DFT results

PBEsol on r2SCAN geometries predicts that vacancy-assisted Ge migration in Zr in P6$_3$/mmc (on the Zr sublattice, in a pair with one Zr vacancy) (remark: not checked against measurements) has a migration barrier within the (001) plane of 1.12 eV, an upper bound on the migration barrier for three-dimensional diffusion of 1.25 eV, a maximum saddle-point energy of the dopant-moving jumps, with the lowest dopant–vacancy pair as zero of 1.12 eV and a solute–vacancy binding energy (positive = attractive) of 0.17 eV.
PBEsol predicts that $\mathrm{F_{i}}$ diffusion in ZnTe (path: the lowest for long-range travel, charge -1) (remark: not checked against measurements) has a migration barrier E$_m$ of 0.77 eV, a ΔV$_m$ (> 0 if the migration barrier rises under compression) of -0.9 Å^3, a dE_m/dε for in-plane biaxial strain, (001) plane (ε > 0 in tension, min. over orientations) of -51 meV/%, a highest slope of migration energy vs. tensile biaxial strain in the (001) plane among hop orientations of 29 meV/%, a lower limit over orientations of the slope of hopping barrier versus tensile strain, uniaxial loading along [110] of -65 meV/% and a largest (most positive) strain coefficient of the migration energy among orientations, under uniaxial tension along [110] of 15 meV/%.
optB86b-vdW on r2SCAN geometries gives $\mathrm{Ta_{i}}$ diffusion in VN in P-6m2 (remark: not checked against measurements; a lower path may be missing) a migration barrier within the (001) plane of 3.43 eV and a formation energy of the highest transition state for Ta migration, referenced to bulk Ta of 12.93 eV.
optB86b-vdW on r2SCAN geometries gives Sb migration by the vacancy mechanism in NiAl in Pm-3m (on Al's site, paired with a vacancy of Al) (remark: not checked against measurements; an upper bound; activation energies built on it missed their lab check) a migration barrier in all three dimensions of 2.10 eV and a maximum saddle-point energy of the dopant-moving jumps, with the lowest dopant–vacancy pair as zero of 1.51 eV.